At the WC level, Mg3Zn2O5 (R-3m) (at 6 GPa) shows a theoretical band-gap energy of 3.1 eV. According to WC, MgPt2In (Pmm2, no. 25) has a D(E) averaged from about 0.2 eV below to about 0.2 eV above E_F of 0.275 states/eV per atom and a mean Fermi velocity ⟨v_F⟩ of 10.17 10⁵ m/s. At the MACE-MPA-0 (machine-learned potential) level, AgCu2AsTe4 (Pmn2_1, no. 31) shows a ΔE_f of -0.1 eV per atom. At the WC level, ordered HfSi0.75Ge0.25 (Pm, no. 6) shows a theoretical band-gap energy of 0.0 eV. At the B3PW91 level, CuAl2Se3I (Cm) shows a theoretical band-gap energy of 2.7 eV. According to DFT (LDA), CaYS2 (P4/mmm) has a bulk modulus of 90 GPa. According to RPA@r2SCAN, MgOF (C2/m, no. 12) has a ΔE_f of -2.8 eV per atom. At the DFT-r2SCAN level, NiAs-type MgSe shows a theoretical lowest direct bandgap of 3.255 eV. In the lab, MgSe (zinc blende, F-43m) shows a band gap of 4.05 eV (300 K). According to PET-OMat-S (machine-learned potential), Sr2Co2OSe2F2 (I4/mmm, no. 139) (P = 12 GPa) (remark: without LO-TO splitting) has a highest optical phonon frequency at Γ of 494 cm-1. At the DFT-HSE06 level, Ta2Mn2Ir3Rh (Fmmm, no. 69) (remark: doubtful: it relaxed to a cell whose proportions differ from the given one's by over 8%) shows a volume per atom of 15 A^3/atom. According to rVV10, Ti4NbS5Se5 (P3m1, no. 156) has a C33 of 47.96 GPa, a C44 of 12.89 GPa and a Poisson's ratio (Voigt–Reuss–Hill average) of 0.243. At the DFT-HSE06 level, RbPbH2 (C2, no. 5) shows an electron band mass of 0.36 m₀. At the DFT-r2SCAN level, Hf2TiSiC4 (P3m1) shows a unit-cell parameter a of 3.404 Å, a cell parameter along the c axis of 11.01 Å, a density of 7.231 g/cm3 and an average nearest-neighbor distance of 2.022 Å. According to PBEsol+D3(BJ), Al3BN2P2 (P-4m2, no. 115) (remark: doubtful: the gap is so narrow that the bands may be inverted) has a m_h* (harmonic average over directions) of 0.426 m₀. At the DFT-PBEsol level, Zr3ZnAl2 (P4/mmm) shows a ρλ along the c-axis of 20.54 10⁻¹⁶ Ω m². According to vdW-DF-C09, ordered BaS0.5Te0.5 (P4/mmm, no. 123) has a minimum optical phonon frequency ω_min at the Γ point (imaginary modes negative) of 41.20 cm-1. At the DFT-HSE06 level, Ni2GeO4 (Fd-3m, no. 227) (remark: without LO-TO splitting) shows a highest optical phonon frequency at Γ of 771 cm-1. At the PET-OMAD-S (machine-learned potential) level, CdB2GeO6 (R-3, no. 148) shows a volume per atom of 10 A^3/atom. According to PET-OMat-S+D3(BJ) (machine-learned potential), delafossite AgInO2 (R-3m) (-3% uniaxial strain along [11-20], other dimensions held) has a minimum optical phonon frequency ω_min at the Γ point (imaginary modes negative) of 74.42 cm-1. According to DFT-PBEsol, MnRuSn4 (I422, no. 97) has a D(E) averaged from about 0.4 eV below to about 0.4 eV above E_F of 0.535 states/eV per atom, a spin polarization near the Fermi level of -25.09 %, a highest Γ-point phonon frequency of the simulation cell of 228.2 cm-1, a largest local magnetic moment (spin contribution) of 2.759 μB and an energy of mixing ΔE_mix (reference states: MnSn2 and RuSn2, both in space group I4/mcm) of -20.25 meV/atom. According to DFT-HSE06, Mg2CdSc6Zn3 (Cmmm, no. 65) has a volume per atom of 21 A^3/atom. According to DFT-PBEsol, LaY3O8 (Cm) has a low-frequency dielectric constant of 15. At the DFT-HSE06 level, TiRhPdAg (Pmmm, no. 47) shows a D(E) averaged from about 0.2 eV below to about 0.2 eV above E_F of 0.179 states/eV per atom, a mean Fermi velocity ⟨v_F⟩ of 4.375 10⁵ m/s, an arithmetic mean of the Voigt and Reuss shear moduli of 87.66 GPa, a VRH Young's modulus of 227.6 GPa, a Poisson's ratio (Voigt–Reuss–Hill average) of 0.298 and a v_L (polycrystal) of 5.479 km s⁻¹. At the MS-PBEl level, AgBPbO4 (I-4) (on the lattice of AgBGeO4) shows a D(E) averaged from about 0.2 eV below to about 0.2 eV above E_F of 0.241 states/eV per atom. At the DFT-r2SCAN level, Heusler HfPd2Sn (Fm-3m, no. 225) shows a D(E) averaged from about 0.2 eV below to about 0.2 eV above E_F of 0.377 states/eV per atom and a mean Fermi velocity ⟨v_F⟩ of 5.538 10⁵ m/s. At the HISS level, kusachiite (Bi2CuO4) (remark: not the ground state) shows a magnetization M of 0.1 μB/atom. According to DFT-PBEsol, TiNb3V2Bi2 (I4mm) has a volume per atom of 18 A^3/atom. At the r2SCAN+D3(BJ) level, InGa2Al3Se3S3 (P31m, no. 157) shows a volume per atom of 24 A^3/atom. At the DFT-r2SCAN level, AgInC4N4 (P-43m) (at 6 GPa) shows a volume per atom of 23 A^3/atom. According to DD-r2SCANH, Ba2SrSeO6 (Fm-3m, no. 225) has a theoretical lowest direct bandgap of 5.804 eV. At the DFT-HSE06 level, AgGaSe2 (Pmn2_1, no. 31) shows a theoretical band-gap energy of 0.0 eV. In experiments on AgGaSe2 (I-42d), the band gap is 1.83 eV (direct). At the DFT-PBEsol level, CdPt3O6 (Cmmm, no. 65) shows a ΔE_f of -0.8 eV per atom.